At the HSE06 level, a Mg atom occupying an Al lattice site paired with a Mg atom occupying an Al lattice site (MgAl–MgAl) in AlN (charge +1, spin 3/2, about C1 symmetry, nucleus: Al with 4 N at 1.87 to 1.90 Å, 3.75 Å from the atom with the most spin) (remark: the isotropic part lacks core polarization) shows an isotropic ²⁷Al HFCC of -9.73 MHz and an axial part b of the aluminum-27 hyperfine interaction (A∥ = A$_{iso}$ + 2b) of 0.41 MHz.